ScZr2Ga6 in P6/mmm was studied in PBEsol, where its electronic DOS in a window of about ±0.2 eV centered on the Fermi energy equals 0.379 states/eV per atom, its isotropic shear modulus μ (Hill approximation) equals 61.32 GPa, its E<sub>VRH</sub> equals 154.2 GPa, its elastic tensor component C<sub>11</sub> equals 220.0 GPa, its elastic tensor component C<sub>12</sub> equals 73.79 GPa and its elastic tensor component C<sub>13</sub> equals 80.74 GPa.